First-principles data

With r2SCAN, we obtain for an In atom (bonded to 4 O; to 5 O without the defect; 3.85 Å from the defect) at an O vacancy (charge +2; the missing O was bonded to 1 In, 1 Ga and 2 Zn; nearest metals Zn at 2.2 Å, In at 2.5 Å, Ga at 2.7 Å, Zn at 3.0 Å and In at 3.5 Å) in amorphous InGaZnO₄ cooled from the melt at 3 K/ps (remark: such values missed their lab check, which had only other elements; a learned potential made the glass; includes a lasting rearrangement of the glass) a quadrupole coupling C_Q of ¹¹⁵In of 226 MHz and a field-gradient asymmetry η of 0.31.